Computed values

LC-ωPBE-D3(BJ)/SMD//B3LYP-D4 predicts that Si-H bond oxidation by aqueous HO2⁻ (SiGe cluster model Si(GeH3)(OH)2-H) (with 3 extra water molecules treated explicitly, 1 mol L⁻¹ etchant, oxidation via a multistep mechanism) (remark: this method missed its lab check) has a ΔG‡ at 25 °C (maximum rise in G from the reactants or any prior minimum) of 85.0 kJ/mol and a decadic logarithm of the Eyring–Polanyi rate per bond in s⁻¹ at 25 °C with etchant at 1 mol dm⁻³ of -2.1. ωB97M-V/SMD//B3LYP-D4 gives Si-O scission by OH⁻(aq) in SiF3-OSi(CH3)3 (silylated oxide/low-k cluster model) (extra explicit waters: 3, etchant: 1 M, mechanism: associative) (remark: this method missed its lab check) a ΔG‡ at 25 °C (maximum rise in G from the reactants or any prior minimum) of 74.6 kJ/mol and a decadic logarithm of the Eyring–Polanyi rate per bond in s⁻¹ at 25 °C with etchant at 1 mol dm⁻³ of -0.3. ωB97M-V/C-PCM//B3LYP-D4 gives the aqueous cleavage of the Ga-O bond of Ga(OH)2(H2O)-OSn(OH)3 (a cluster model of an oxide of In, Ga, Zn or Sn, such as IGZO or ITO) by OH⁻ (1 M etchant, +3 explicit H2O, hydrolytic cleavage) (remark: this method missed its lab check; the metal has fewer neighbors than in many solids, so may react far more easily than its film; the metal may hold too few waters; ωB97M-V's barriers on metals are below measured ones; forms with a further bridge, which can be much lower, were left out) a ΔG‡ at 25 °C (maximum rise in G from the reactants or any prior minimum) of 29.9 kJ/mol and a decadic logarithm of the Eyring–Polanyi rate per bond in s⁻¹ at 25 °C with etchant at 1 mol dm⁻³ of 7.6. r2SCAN-D4/SMD//B3LYP-D4 predicts that the aqueous cleavage of the Si-N bond of SiF3-NHSiH3 (a cluster model of silicon nitride) by acetic acid (extra explicit waters: 3, etchant: 1 M, mechanism: associative) (remark: this method missed its lab check; ωB97M-V's Si-N barriers are far below those from measured etch rates) has a Δ‡G at 25 °C (greatest increase from the reactants or any preceding local minimum, counting those off the path) of 38.9 kJ/mol and a decadic logarithm of the Eyring–Polanyi rate per bond in s⁻¹ at 25 °C with etchant at 1 mol dm⁻³ of 6.0.